Computed values

Crystal; System; Functional; Remark; Vertical ionization energy [eV]; First adiabatic ionization energy [eV]; Electron affinity E(optimized neutral) − E(optimized anion) [eV]; Vertical detachment energy (VDE) of the anion [eV]
gaseous Ge(O)Me2; name: dimethyloxogermanium; ωB97M-V//ωB97X-D3(BJ); not checked against measurements; 9.10; 8.75; 0.66; 1.61
gaseous GaF3(NCMe); name: (acetonitrile)trifluorogallium; r²SCAN-D4//ωB97X-D3(BJ); not checked against measurements; 11.87; 11.36; 1.29; 2.99